Simulation summary

Q: What does r2SCAN+rVV10//rev-vdW-DF2 give for the reaction SiH2OH* → SiHOH* + H* on Si-terminated hexagonal MoSi2(10-11) (remark: the same calculation in rev-vdW-DF2 missed its lab check; the surface itself rearranges; no saddle was found on the path)?
A: The E_a along the proposed path (from the adsorbed reactant) is 0.25 eV.

Task: estimate the r2SCAN+rVV10//rev-vdW-DF2 result for the dissociation step *RhCl(PF3)2 → *RhCl(PF3) + *PF3 on Cl/Rh(111) with 2.5 Cl atoms per nm² already on the surface (1.57 nm² surface supercell) (remark: the same calculation in rev-vdW-DF2 missed its lab check on clean surfaces' barriers; it may split as it lands; no saddle, as the path falls straight to the products; the slab's lower magnetic state isn't used; the top lies below the separated reactants or products).
Answer: E_a along the proposed path (from the adsorbed reactant) -0.10 eV

Task: estimate the rev-vdW-DF2 result for Mo(cyclo-CCHCHCHCH)(CO)2(NO)* → Mo(CO)2(NO)* + cyclo-CCHCHCHCH* on Mo(111) (remark: this method missed its lab check; the barrier may be far too high, as the path may not begin at the reactant's lowest pose; no saddle was found on the path).
Answer: E_a along the proposed path (from the adsorbed reactant) 0.46 eV

Task: estimate the r2SCAN+rVV10//rev-vdW-DF2 result for Co(PF3)2* dissociation into Co(PF3)* and PF3* on the Co/Si-terminated CoSi(100) surface (remark: the same calculation in rev-vdW-DF2 missed its lab check; a bond is so stretched that an adsorbate may be little more than its pieces; the energy of spin polarization is rev-vdW-DF2's; no saddle, as the path falls straight to the products; the slab's lower magnetic state isn't used).
Answer: E_a along the proposed path (from the adsorbed reactant) 0.15 eV

Task: estimate the optB88-vdW//rev-vdW-DF2 result for the reaction H2* → 2 H* on Ru(0001) precovered with 5.9 C2H5 per nm² (1.02 nm² cell) (remark: the same calculation in rev-vdW-DF2 missed its lab check on clean surfaces' barriers; a stray imaginary mode, so a lower structure may lie near; an adsorbed state may be short-lived; getting through the layer probably has a higher barrier; no saddle, as the path falls straight to the products).
Answer: E_a along the proposed path (from the adsorbed reactant) 0.05 eV

Q: What does optB88-vdW//rev-vdW-DF2 give for the reaction AlH(N(CH3)2)2* → Al(N(CH3)2)2* + H* on Al-terminated Al3Ta(110) (remark: the same calculation in rev-vdW-DF2 missed its lab check; no saddle was found on the path; the top lies below the separated reactants or products)?
A: The E_a along the proposed path (from the adsorbed reactant) is 0.74 eV and the E_max(proposed path) − E(gas-phase reactant) is -2.27 eV.

Q: What does RPBE//rev-vdW-DF2 give for splitting of adsorbed cyclo[CH(SiI)CHCHCHCH] into adsorbed Cp and adsorbed SiI on the Si-terminated (110) facet of Mo3Si (remark: the barrier may be far too high, as the path may not begin at the reactant's lowest pose; no saddle was found on the path)?
A: The E_a along the proposed path (from the adsorbed reactant) is 0.76 eV.

Task: estimate the RPBE//rev-vdW-DF2 result for the reaction ScCp3* → ScCp2* + (Cp)* on Al/Sc-terminated Al3Sc(111) (remark: no saddle, as the path falls straight to the products).
Answer: E_a along the proposed path (from the adsorbed reactant) 0.31 eV and E_max(proposed path) − E(gas-phase reactant) 0.08 eV